[HISS] single N-for-O substitution in an amorphous InGaZnO4 model obtained by cooling at 3 K ps⁻¹, O site originally coordinated by two Ga (1.84, 1.86 Å) and one In (2.20 Å), Fermi level at the CBM, referenced to ½N2 and ½O2 (remark: a learned potential made the glass; not checked against measurements, and a related check on crystals missed; one site in one model): formation energy (charge -1) = 3.27 eV
[optB88-vdW//rev-vdW-DF2] cyclo[CCCH(O)CHCHCH] adsorbed on Ru(10-15) (remark: the same calculation in rev-vdW-DF2 missed its lab check): formation energy (against H2O(g), CH4(g) and H2(g)) = 5.40 eV
[HISS] Si vacancy near the interface of SiO2 on Si(001) under 1.5% biaxial tension, 4-fold Si-coordinated site in Si, 7.6 Å away from interface 1, EF = EV(Si), μ from elemental Si (remark: one site in one model; not checked against measurements): formation energy (charge +2) = 4.49 eV, formation energy (charge +1) = 4.24 eV, formation energy (charge 0) = 4.62 eV, formation energy (charge -1) = 5.33 eV
[r2SCAN] F on O's site in amorphous In-Ga-Zn oxide (In:Ga:Zn = 3:1:2), at an O site originally bonded to In at 2.08 Å, In at 2.16 Å, In at 2.20 Å, In at 2.28 Å, Fermi level at the conduction band minimum, against ½F2 and ½O2 (remark: a learned potential made the glass; not checked against measurements; one site in one model; in a larger cell the conduction band may take its electrons): formation energy (charge -1) = 0.86 eV
[r2SCAN] (N2)_i in amorphous In–Ga–Zn–O (In:Ga:Zn = 10:1:1), site beside a cavity, molecular N2 when q = 0, no metal–N bond at either end, n-type limit with EF at the CBM, vs. N2 gas (remark: a learned potential made the glass; not checked against measurements; without dispersion; one site in one model): formation energy (charge 0) = 1.12 eV
[r2SCAN+rVV10//rev-vdW-DF2] adsorbed CCO on Mo(110) with preadsorbed O at 10.7 atoms/nm², A = 1.12 nm² (remark: the same calculation in rev-vdW-DF2 missed its lab check on clean surfaces; the layer has a lower arrangement that the search missed): formation energy (against CH4(g), H2O(g) and H2(g)) = 2.54 eV, change in adsorption energy from the clean surface (positive if weaker) = 0.32 eV
[DD-PBE0] an interstitial N2 molecule in amorphous In-Zn oxide (In:Zn = 1:2), at a site beside a void where it rests at charge 0 as an N2 molecule, with N bonded to no metal, and N bonded to no metal, Fermi level at the conduction band minimum, against N2 gas (remark: a learned potential made the glass; not checked against measurements; without dispersion; one site in one model): formation energy (charge 0) = 1.59 eV
[RPBE//rev-vdW-DF2] CH3C adsorbed on Al-terminated θ-CuAl2(001) (remark: the same calculation in rev-vdW-DF2 missed its lab check): formation energy (against CH4(g) and H2(g)) = 1.96 eV
[HISS] interstitial O in amorphous In-Ga-Zn oxide (In:Ga:Zn = 5:1:6), at a site where it rests at charge 0 as a peroxide ion, with O bonded to Zn at 2.00 Å, In at 2.18 Å, and O bonded to Zn at 2.05 Å, In at 2.20 Å, In at 2.34 Å, Fermi level at the conduction band minimum, against ½O2 (remark: a learned potential made the glass; not checked against measurements, and a related check on crystals missed; one site in one model): formation energy (charge 0) = 1.05 eV
[r2SCAN+rVV10//rev-vdW-DF2] Rh adatom on O-precovered Rh(111) (7.9 O/nm²), A = 1.01 nm² (remark: the same calculation in rev-vdW-DF2 missed its lab check on clean surfaces; the layer rearranges into a higher form than its reference, and a lower one may exist; the search may have missed a lower arrangement of the layer; the slab's lower magnetic state isn't used): formation energy (against Rh(s)) = 1.75 eV, change in adsorption energy from the clean surface (positive if weaker) = 0.13 eV
[rev-vdW-DF2] SiBrCl2 on (131)-oriented C54 TiSi2 with a mixed Si/Ti terminating layer (crystal axes chosen so that a < b < c) (remark: this method missed its lab check): formation energy (against HCl(g), SiH4(g), HBr(g) and H2(g)) = -4.62 eV
[RPBE//rev-vdW-DF2] OH adsorbed on Si-terminated CoSi2(111) precovered with 16.1 Si per nm², 1.12 nm² cell (remark: the same calculation in rev-vdW-DF2 missed its lab check on clean surfaces): formation energy (against H2O(g) and H2(g)) = -0.76 eV, change in adsorption energy from the clean surface (positive if weaker) = -0.38 eV
[r2SCAN+rVV10//rev-vdW-DF2] CH3C(O)O* on Co(0001) (remark: the same calculation in rev-vdW-DF2 missed its lab check): formation energy (against CH4(g), H2O(g) and H2(g)) = 1.50 eV
[optB88-vdW//rev-vdW-DF2] COOH* on Ir(211) (remark: the same calculation in rev-vdW-DF2 missed its lab check): formation energy (against H2O(g), CH4(g) and H2(g)) = 0.56 eV
[r2SCAN] a-In-Ga-Zn-O (In:Ga:Zn = 2:3:1) containing an O_i defect, at a site where it rests at charge 0 as a peroxide ion, with O bonded to Ga at 1.91 Å, In at 2.13 Å, and O bonded to Zn at 2.05 Å, In at 2.25 Å, In at 2.62 Å, Fermi level at the conduction band minimum, against ½O2 (remark: a learned potential made the glass; not checked against measurements, and a related check on crystals missed; a single hole may be bound too weakly; one site in one model): formation energy (charge -1) = 0.07 eV
[HSE06] vacant O site near the interface of SiO2 on the (001) surface of Si0.75Ge0.25 strained to Si, site with bonds to 2 Si in the amorphous SiO2 layer, 1.8 Å from interface 1, EF at the top of the Si0.75Ge0.25 valence band, with respect to O2 molecules (remark: one site in one model; not checked against measurements): formation energy (charge 0) = 5.16 eV
[optB88-vdW//rev-vdW-DF2] Ni(CH2CHCH) on the Si-terminated (111) surface of NiSi2 (remark: the same calculation in rev-vdW-DF2 missed its lab check): formation energy (against Ni(s), CH4(g) and H2(g)) = 2.82 eV
[r2SCAN] N on O's site in amorphous In-Ga-Zn oxide (In:Ga:Zn = 1:3:2), at an O site originally bonded to Ga at 1.82 Å, Zn at 1.99 Å, Zn at 2.00 Å, Zn at 2.02 Å, Fermi level at the conduction band minimum, against ½N2 and ½O2 (remark: a learned potential made the glass; not checked against measurements, and a related check on crystals missed; a single hole may be bound too weakly; one site in one model): formation energy (charge 0) = 4.73 eV
[HISS] interstitial H near the a-HfO2/a-SiO2 interface, depth of 0.5 Å in amorphous SiO2 from interface 2, 1 O neighbor(s) in charge state +1, 1 Si neighbor(s) in charge state -1, EF = E_VBM of a-HfO2, referenced to molecular H2 (remark: one site in one model; not checked against measurements): formation energy (charge +1) = -4.11 eV, formation energy (charge -1) = 5.18 eV
[r2SCAN+rVV10//rev-vdW-DF2] atomic O adsorbed on Al/Ni-terminated NiAl(110) precovered with 4.3 CO per nm², A = 0.94 nm² (remark: the same calculation in rev-vdW-DF2 missed its lab check on clean surfaces): formation energy (against H2O(g) and H2(g)) = -1.26 eV, change in adsorption energy from the clean surface (positive if weaker) = -0.43 eV
[optB88-vdW//rev-vdW-DF2] SiClN(CH3)2 adsorbed on Ru/Si-terminated CsCl-type RuSi(110) (remark: the same calculation in rev-vdW-DF2 missed its lab check): formation energy (against CH4(g), NH3(g), SiH4(g), HCl(g) and H2(g)) = -1.02 eV
[HISS] a-In-Ga-O (In:Ga = 1:1) containing an O_i defect, at a site where it rests at charge 0 as a peroxide ion, with O bonded to Ga at 1.93 Å, Ga at 1.94 Å, and O bonded to Ga at 1.98 Å, In at 2.15 Å, Fermi level at the conduction band minimum, against ½O2 (remark: a learned potential made the glass; not checked against measurements, and a related check on crystals missed; one site in one model; includes a lasting rearrangement of the glass): formation energy (charge -2) = -2.30 eV
[DD-PBE0] N on O's site in amorphous In-Ga-Zn oxide (In:Ga:Zn = 3:1:1), at an O site originally bonded to In at 2.12 Å, In at 2.24 Å, In at 2.34 Å, In at 2.37 Å, Fermi level at the conduction band minimum, against ½N2 and ½O2 (remark: a learned potential made the glass; not checked against measurements, and a related check on crystals missed; one site in one model; includes a lasting rearrangement of the glass): formation energy (charge +1) = 5.15 eV
[RPBE//rev-vdW-DF2] B2* on Si-terminated t-WSi2(112) (remark: the same calculation in rev-vdW-DF2 missed its lab check): formation energy (against BH3(g) and H2(g)) = -0.81 eV